First-principles data

the Bethe-Salpeter equation (on r²SCAN's bands) gives Zn8Be8Ge15RuN32 in P-4 an Eb^BSE (lowest singlet exciton) of 1.359 eV and an energy of the lowest singlet exciton relative to the lowest triplet of 329.6 meV.
r²SCAN+U gives monoclinic UCoSrBaO6 in #4 a density of 7.15 g/cm3 and a signed distance to the hull of all other phases (positive above) of 16 meV atom⁻¹.
r²SCAN gives trigonal Cu4K3RbTe4 in #164 a net magnetization of 0.00 Bohr magnetons per atom.
r²SCAN+rVV10 gives monoclinic Bi29In31O in #8 a density of 8.69 g/cm3, a signed distance to the hull of all other phases (positive above) of 36 meV atom⁻¹, an E_coh of 2.66 eV/atom and a DOS at EF of 0.24 per eV per atom.
r²SCAN+rVV10 gives triclinic Ta6Sr5O20 in #2 a formation energy per atom of -3.35 eV/atom.
r²SCAN+rVV10 predicts that YSiTe3 in P-1 has a shear modulus μ of 14 GPa and a Young's modulus E of 33 GPa.
r²SCAN+U ΔSCF, scaled to measurement predicts that tetragonal Mg2LuGd2Si3O11N in #82 has an est. first 4f-to-5d transition energy of Ce(III) in absorption of 1.85 eV.
r²SCAN+rVV10 predicts that rhombohedral SnCdN2 in #166 has a density of 7.27 g/cm3 and an E_coh of 3.37 eV/atom.